{"compound": "H adatom on Al/Co-terminated CoAl(110) pre-dosed with AlCl at 6.6 nm⁻²", "system": "0.91 nm² of surface per periodic cell", "method": "rev-vdW-DF2", "d(H_ads–Co_surf), shortest [Å]": 1.66}
{"compound": "atomic H adsorbed on Si-terminated CoSi2(111) precovered with 3.4 (EtCp) per nm²", "system": "1.49 nm² cell", "method": "rev-vdW-DF2", "remark": "the layer has a lower arrangement that the search missed", "d(H_ads–Co_surf), shortest [Å]": 1.55, "d(H_ads–Si_surf), shortest [Å]": 1.81}